Simulation summary

Task: estimate the PBE+D3(BJ) result for an atomically thin sheet of hexagonal gallium monosulfide (4-layer stack).
Answer: avg. NN distance rNN 2.356 Å, distance between the outermost atomic planes 27.94 Å and mean interlayer spacing ⟨d⟩ 7.758 Å

Task: estimate the r²SCAN result for monoclinic Ta2WMo2 in C2/m, #12.
Answer: theoretical energy gap 0.00 eV

Q: What does PBE give for orthorhombic Al2In2Sb3As in Cmm2, #35?
A: The incompressibility is 44 GPa.

Task: estimate the PBE+D4 result for orthorhombic Li3PSe2S2 in Fmm2, #42.
Answer: theoretical energy gap 2.19 eV